adsorbate-free W(110) against non-crystalline Si3N4 with 4.3 NH2 and 4.3 NH per square nanometre, initial uptake of bis(tert-butylimido)bis(dimethylamido)molybdenum after the inhibitor acetic acid (100 Pa; a full layer wherever it stays), precursor at 10 Pa
functional: transition-state theory on rev-vdW-DF2//r2SCAN+rVV10 (no better than guessing on published processes)
remark: this method missed its lab check on sticking probabilities; first steps on ideal surfaces, not a film's selectivity; one patch of a glass that a learned potential made; the slab has a lower form; this approach missed its lab check on selectivity; uptake on Si3N4 is rough; uptake on W(110) is rough
log10 of the ratio of the uptake rate on W(110) to that on Si3N4 at 150 °C: -63.5
log10 of the ratio of the uptake rate on W(110) to that on Si3N4 at 250 °C: -51.7
log10 of the ratio of the uptake rate on W(110) to that on Si3N4 at 350 °C: -43.6